Calculated properties

Compound	Case	Theory	Remark	Result
gas-phase reaction TeMeCl → TeMe + Cl	-	ωB97M-V//PBE0-D3(BJ)	spin-orbit coupling is treated only roughly	BDE_298 256.9 kJ/mol; Gibbs free energy of reaction at 298 K and 1 bar 223 kJ/mol; Gibbs free energy of reaction at 500 K and 1 bar 200 kJ/mol; Gibbs free energy of reaction at 700 K and 1 bar 176 kJ/mol
elementary step Ir(CH2CHCHCH2)* + O* → Ir(CH2CHCCH2)* + OH* on Ir(111)	-	rev-vdW-DF2	this method missed its lab check	activation energy relative to the separately adsorbed reactants 1.69 eV
non-crystalline In-Ga oxide of metal composition In:Ga = 1:1	O atom (bonded to 3 In; 3.65 Å from the defect) at interstitial H (charge +1; as a hydroxyl; nearest metals Ga at 2.4 Å, Ga at 2.5 Å, In at 2.5 Å, In at 2.6 Å and Ga at 3.1 Å)	r²SCAN	not checked against measurements; a learned potential made the glass; without the cell's charged background, about 0.2 eV higher per unit of positive charge; with the core hole its sign may differ	O 1s binding energy shift without final-state effects, relative to the O average in the defect-free film -0.22 eV; initial-state O 1s core-level binding energy shift relative to the same atom in the defect-free structure 0.27 eV
Si (elemental silicon)	substitutional gallium next to carbon at an interstitial site (Ga_Si–C_i), lowest-energy configuration for each charge state	r²SCAN	-	relaxation volume for q = -1, EF at the VBM 9.8 Å^3; Ω_rel for q = -1 with EF at the conduction-band minimum 12.6 Å^3; lower bound over defect orientations of the formation energy change per unit tensile biaxial strain in the (001) plane, charge -1, Fermi level at VBM -166 meV/%; max. slope of formation energy vs. (001) biaxial tensile strain across orientational variants of the defect, q = -1, EF = VBM 108 meV/%; lowest slope of formation energy vs. tensile strain among defect orientations, uniaxial stress along [110], charge -1, Fermi level at the valence band maximum -114 meV/%; maximum strain derivative of the defect formation energy over orientations, uniaxial tension along [110], charge state -1, Fermi level at the VBM 111 meV/%